DFT results

## Pb4SO7 [R3]
SevenNet-0 (machine-learned potential) results
remark: doubtful: the cell and its end members may not have kept one structure
mixing enthalpy with respect to Pa-3 PbO2 and Pa-3 PbS2: 79.52 meV per atom